DFT results

Cs3NdO3 (C2/m) by r²SCAN+rVV10 -> mean atomic volume 27.4 Å^3/atom
MnIr4Ga3 (Im-3m), (211) surface by r²SCAN -> surface energy 2.05 J m-2